{"formula": "Cs/1T-TiS2 monolayer with one upper-face S monovacancy (one Cs atom, no substrate)", "case": "initial adsorption site, atom arriving from below", "xc": "r2SCAN+rVV10", "remark": "this method missed its lab check", "z − z_mid, with z_mid the mid-plane of the sheet [Å]": -4.05}
{"formula": "solid Mo(iPr-guan)(NtBu)2Cl", "case": "molecular solid in C2/c, primitive cell of 4 formula units, assumed to pack like the corresponding tungsten compound", "xc": "r2SCAN+rVV10//rev-vdW-DF2", "remark": "the same calculation in rev-vdW-DF2 missed its lab check on differences between like compounds", "electronic energy change on sublimation (no vibrational terms) [kJ/mol]": 136.9, "approximate solid-to-gas enthalpy change at 298 K (static energy change − 2RT) [kJ/mol]": 131.9}
{"formula": "interstitially incorporated O close to where the Al2O3 film meets the 4H-SiC(0001) substrate", "case": "Al2O3/4H-SiC(000-1) C-face interface 2, 0.4 Å into the amorphous Al2O3, neighbours 1 Al, 1 C at q = +1 and 1 Al, 1 C at q = 0", "xc": "TASK", "remark": "one site in one model; shallow levels aren't counted", "stable charge state across the 4H-SiC band gap [e]": 0.00}
{"formula": "initially clean Cu(111) surface with I at a coverage of 4.6 × 10¹⁴ cm⁻²", "case": "recoil ejection of CuI from the surface, kick along the outward normal to the group CuI as a whole with ligands that it shared with its neighbours, which has 9 Cu-Cu and 2 I-Cu bonds to the surface and whose Cu lies 2.22 Å below the highest atom, 0.66 nm² cell at 0 K", "xc": "r2SCAN+rVV10 on r2SCAN geometries", "remark": "the same calculation in r2SCAN missed its lab check on differences between elements' cohesive energies", "frozen-geometry removal energy E_rem of neutral CuI [eV]": 5.27}